Computed values

Within r²SCAN+rVV10, the reaction F* + SiMe3(NMe2) → NMe2* + SiMe3F (SiMe3(NMe2) = (dimethylamino)trimethylsilane) on non-crystalline HfO₂ with an areal fluorine density of 6.7 atoms nm⁻² (cell footprint 1.19 nm²) (remark: one patch of a glass that a learned potential made; the slab has a lower form) is found to have a q_Bader of the reacting Hf atom at the transition state of 2.79 e, a q_Bader of the reacting F atom at the transition state of -0.85 e, a q_Bader of the reacting Si atom at the transition state of 2.97 e and a q_Bader of the reacting N atom at the transition state of -1.24 e.